Calculated properties

[optB88-vdW//r2SCAN+rVV10] bare W(110), reaction Ru(tmm)(CO)3 → C7H5O3Ru* + H* (by C-H scission; Ru(tmm)(CO)3 = tricarbonyl(trimethylenemethane)ruthenium) at a full inhibitor layer of 3-hexyne (bound by hexyne → C6H9* + ½ H2; 3.4 per nm²), less one molecule per cell,, 1.48 nm² cell (remark: not checked against measurements): TS energy relative to separated reactants = 0.06 eV, activation energy from the adsorbed state = 0.90 eV, increase in TS energy caused by the inhibitor, relative to the uninhibited surface, each at its best site = 4.64 eV, reaction energy to the adsorbed products, relative to the separated reactants = -0.81 eV
[r2SCAN+rVV10] clean ruthenium (0001) surface, reaction [C5H7O2]* + Ru(cymene)(chd) → [C5H7O2]Ru(cymene)* + chd (Ru(cymene)(chd) = (1,3-cyclohexadiene)(p-cymene)ruthenium) at a full inhibitor layer of acetylacetone (enol) (bound by Hacac → C5H7O2* + ½ H2; 2.5 per nm²), supercell area of 1.57 nm² (remark: not checked against measurements; from a constrained structure, not a true saddle; the products lie above the transition state): TS energy relative to separated reactants = 1.62 eV
[r2SCAN+rVV10] amorphous SiO2 surface bearing 4.1 OH groups per nm², reaction O-[C3H9Si]* + Hf(OtBu)4 → O-Hf(OtBu)3* + [C3H9Si]OtBu (Hf(OtBu)4 = tetrakis(tert-butoxo)hafnium) at a full inhibitor layer of (dimethylamino)trimethylsilane (bound by SiMe3(NMe2) + H* → SiC3H9* + C2H7N; 2.8 per nm²), less one molecule per cell,, supercell area of 1.45 nm² (remark: not checked against measurements; one patch of a glass that a learned potential made; the slab has a lower form): TS energy relative to separated reactants = 2.00 eV, activation energy from the adsorbed state = 2.95 eV, reaction energy to the adsorbed products, relative to the separated reactants = 1.41 eV, reaction energy including product desorption, relative to the separated reactants = -0.04 eV
[optB88-vdW//r2SCAN+rVV10] amorphous TiO2 surface bearing 4.1 OH groups per nm², reaction Ru(tmm)(CO)3 → Ru(tmm)(CO)2* + CO (Ru(tmm)(CO)3 = tricarbonyl(trimethylenemethane)ruthenium) at a full inhibitor layer of trimethoxy(propyl)silane (bound by Si(nPr)(OMe)3 + H* → SiC5H13O2* + CH4O; 2.0 per nm²), supercell area of 1.46 nm² (remark: not checked against measurements; one patch of a glass that a learned potential made): TS energy relative to separated reactants = 0.93 eV, activation energy from the adsorbed state = 1.80 eV, increase in TS energy caused by the inhibitor, relative to the uninhibited surface, each at its best site = 0.20 eV, reaction energy to the adsorbed products, relative to the separated reactants = 0.48 eV, reaction energy including product desorption, relative to the separated reactants = 0.81 eV
[optB88-vdW//r2SCAN+rVV10] clean copper (111) surface, reaction RuO4 → RuO3* + O* at a full inhibitor layer of HCOOH (bound by HCOOH → CHO2* + ½ H2; 6.7 per nm²), supercell area of 1.48 nm² (remark: not checked against measurements; a surface atom is drawn up, over an unknown barrier; an unconfirmed saddle; the inhibitors move aside, over an unknown barrier): TS energy relative to separated reactants = -0.07 eV, activation energy from the adsorbed state = 1.02 eV, increase in TS energy caused by the inhibitor, relative to the uninhibited surface, each at its best site = 1.82 eV
[HSE06-D3(BJ)//r2SCAN+rVV10] amorphous Al2O3 with 7.2 OH per nm², reaction [C5HF6O2]* + Mo(CO)6 → [C5HF6O2]Mo(CO)5* + CO at a full inhibitor layer of hexafluoroacetylacetone (enol) (bound by Hhfac + OH* → C5HO2F6* + H2O; 2.7 per nm²), 1.11 nm² cell (remark: not checked against measurements; from a constrained structure, not a true saddle; one patch of a glass that a learned potential made; the slab has a lower form): TS energy relative to separated reactants = 1.52 eV, activation energy from the adsorbed state = 1.96 eV
[ωB97M-V//r2SCAN+rVV10] amorphous Si3N4 with 4.3 F and 4.3 NH per nm², reaction HfCp(NMe2)3 → Hf(C5H5)(NMe2)2* + NMe2* (opening one of the surface's Si-N bonds; HfCp(NMe2)3 = (cyclopentadienyl)tris(dimethylamido)hafnium), 1.16 nm² cell (remark: r2SCAN+rVV10 missed its lab check on barriers; a higher saddle may lie on the way; crowded by its periodic images; its edge-sharing tetrahedra may be unusually reactive; one patch of a glass that a learned potential made; the saddle covers only part of the step; the slab has a lower form): TS energy relative to separated reactants = -0.95 eV
[optB88-vdW//r2SCAN+rVV10] amorphous HfO2 surface bearing 6.7 OH groups per nm², reaction O-H* + Hf(MeCp)2Me2 → O-Hf(MeCp)Me2* + MeCpH (Hf(MeCp)2Me2 = dimethylbis(methylcyclopentadienyl)hafnium) at a full inhibitor layer of bis(dimethylamino)dimethylsilane (bound by SiMe2(NMe2)2 + H* → SiC4H12N* + C2H7N; 1.7 per nm²), less one molecule per cell,, supercell area of 1.19 nm² (remark: not checked against measurements; an unconfirmed saddle; one patch of a glass that a learned potential made): TS energy relative to separated reactants = 0.66 eV, activation energy from the adsorbed state = 2.22 eV, increase in TS energy caused by the inhibitor, relative to the uninhibited surface, each at its best site = 0.87 eV
[r2SCAN+rVV10] clean molybdenum (110) surface, reaction SiH2(NEt2)2 → C8H21N2Si* + H* (by C-H scission; SiH2(NEt2)2 = bis(diethylamino)silane) at a full inhibitor layer of aniline (bound by aniline → C6H6N* + ½ H2; 2.6 per nm²), supercell area of 1.54 nm² (remark: not checked against measurements): TS energy relative to separated reactants = 1.90 eV, activation energy from the adsorbed state = 2.68 eV, increase in TS energy caused by the inhibitor, relative to the uninhibited surface, each at its best site = 4.85 eV, reaction energy to the adsorbed products, relative to the separated reactants = 1.60 eV
[rev-vdW-DF2//r2SCAN+rVV10] bare TiN(100) slab, reaction Ru(dmbd)(CO)3 → Ru(CO)3* + dmbd* (Ru(dmbd)(CO)3 = tricarbonyl(2,3-dimethylbutadiene)ruthenium) at a full inhibitor layer of ethanol (bound by EtOH → C2H5O* + ½ H2; 6.7 per nm²), less one molecule per cell,, supercell area of 1.78 nm² (remark: not checked against measurements; a structure isn't fully relaxed; from a constrained structure, not a true saddle): TS energy relative to separated reactants = 1.97 eV, increase in TS energy caused by the inhibitor, relative to the uninhibited surface, each at its best site = 2.46 eV
[rev-vdW-DF2 on r2SCAN+rVV10 geometries] amorphous SiCN:H with a hydrogen content of 39 at.% (simulation cell Si36N22C28H54), reaction Si-C + NH3 → Si-NH2 + H-C of one molecule with one Si-C bond, at a representative 1.85 Å Si–C bond, attacked Si coordinated by 1 H, 1 N and 2 C, leaving C by 1 H and 3 Si at 106°, 110° and 116° to the bond (remark: barely checked against measurements; the glass is a bond-switching model; other bonds change too; probably about 0.2 eV too low, to judge by coupled cluster on molecules): transition-state energy relative to the gas-phase molecule and pristine glass = 2.85 eV, activation energy relative to the molecule's lowest-energy state next to the bond = 3.16 eV